Compound & System & Functional & Remark & Shortest Cu-Ru distance [Å] & Bader charge of the Cu solute [e] & Expansion normal to the boundary, relative to the clean one [Å] \\
\hline
Cu at the Σ7 STGB (boundary plane (21$\bar{3}$0), tilt axis [0001]) in hcp Ru & substituting for Ru, 3.28 solute atoms per nm² & r²SCAN & the solute changed the boundary's structure & 2.38 & 0.01 & -0.16 \\